Computed values

## Ca2Mg4AsBi3 [Cm]
DFT-PBEsol results
remark: doubtful: it includes the strain energy of another functional's geometry
formation energy: -0.6 eV per atom

## GaAlN2 [Pmn21]
DFT-PBE results
formation energy: -0.9 eV per atom

## CsNaGeF6 [F-43m]
DFT-r2SCAN results
remark: doubtful: it includes the strain energy of another functional's geometry
formation energy: -2.9 eV per atom

## zinc telluride (ZnTe) [P6422], (0001) biaxial strain, ε = +2.25%
DFT (LDA) results
theoretical smallest direct gap: 0.149 eV
expt.: unstrained ZnTe (F-43m): band gap = 2.26 eV (bulk)

## ScMgSe2I [I-4m2], at a pressure of 3 GPa
HSE03 results
theoretical band gap: 2.5 eV

## potassium rubidium bismuth chloride (K2RbBiCl6) [Fm-3m]
DFT-r2SCAN results
density: 2.559 g/cm³
mean distance to the nearest neighbour: 3.005 Å
lattice constant a: 11.50 Å
mean distance from the Cl site to its 2 nearest neighbours: 2.874 Å

## TaSbSe5 [I4mm]
DFT-r2SCAN results
remark: doubtful: it includes the strain energy of another functional's geometry
formation energy: 0.0 eV per atom

## potassium bismuth hafnium oxide (KBiHf2O6) [Amm2], ε_biax = +4.5% in the (001) plane, all other strains zero
PET-OMAD-S (machine-learned potential) results
energy relative to the unstrained cell: 58.97 meV/atom
mean in-plane stress, positive in tension: 13.65 GPa

## rock-salt ZrC [Fm-3m]
MACE-MPA-0 (machine-learned potential) results
shear modulus (Hill average): 187.9 GPa
Young's modulus (Hill average): 459.8 GPa
elastic constant C11: 528.4 GPa
elastic constant C12: 151.6 GPa
elastic constant C44: 187.5 GPa
Poisson's ratio (Hill average): 0.224
expt.: shear modulus = 170 GPa (cubic, polycrystal, 293 K), Young's modulus = 410 GPa (cubic), C11 = 472 GPa (single crystal, 298 K, carbon-deficient, ZrC0.89 to ZrC0.94), C12 = 98.7 GPa (single crystal, 298 K, carbon-deficient, ZrC0.89 to ZrC0.94), C44 = 159.3 GPa (rock salt, single crystal), Poisson's ratio = 0.196

## Be4CdS3Se2 [R3m]
DFT-r2SCAN results
formation energy: -1.0 eV per atom

## HfTiN2 [P-6m2], +2.25% shear strain between [11-20] and [1-100]
DFT-r2SCAN results
density of states within about 0.2 eV of the Fermi level: 0.277 states/eV per atom
energy relative to the unstrained cell: 3.169 meV/atom
shear stress: 4.327 GPa

## intermetallic AuZn [Fd-3m]
DFT-r2SCAN results
density of states within about 0.2 eV of the Fermi level: 0.235 states/eV per atom
mean Fermi velocity: 14.99 10⁵ m/s

## manganese iron oxide (MnFe4O7) [C2/c]
PBE+U results
lattice constant a: 13.38 Å
lattice constant b: 9.363 Å
lattice constant c: 5.553 Å
β of the conventional cell: 108.1 °

## intermetallic YTaPt2 [Amm2]
DFT-PBEsol results
formation energy: -0.7 eV per atom

## intermetallic AuSn2 [Fm-3m]
MS2 results
density of states within about 0.2 eV of the Fermi level: 0.509 states/eV per atom

## intermetallic ErV4Cr4Fe4 [I4/mmm]
DFT-PBE results
lattice constant a: 8.377 Å
lattice constant c: 4.834 Å